Computed values

| Compound | Space group | Functional | Conduction-band effective mass [m₀] |
|---|---|---|---|
| TlScCl4 | P2/c | r2SCAN+rVV10 | 4.30 |